DFT results

When zinc-blende SiGe (space group F-43m) (+1.12% [110]/[001] shear strain) is calculated with PBEsol, the calculated smallest direct gap is 1.578 eV.

We ran PBE on W2GeSi3 (space group Amm2) (uniaxial strain ∥ [100]: +2%) and found that its length of lattice vector a is 4.699 angstrom, its lattice constant b is 4.602 angstrom, its unit-cell edge length c is 7.945 angstrom, its mass per unit volume is 10.14 g/cm³, its mean nearest-neighbour distance is 2.621 angstrom and its shortest W–X distance (X in the first shell) is 2.624 angstrom.